First-principles data

exchange reaction C₂H₆O₂ + [SiO(OH)₃]⁻ ⇌ H₂O + [SiO(C₂H₅O₂)(OH)₂]⁻ in aq. solution, ligand, in any protonation state: ethylene glycol by PBE0-D3(BJ)/SMD//B3LYP-D4 with no outer waters (remark: not checked against measurements, and ωB97M-V/SMD's mean absolute error on binding constants is 8.1 log units) → common logarithm of the reaction equilibrium constant at 25 °C 0.4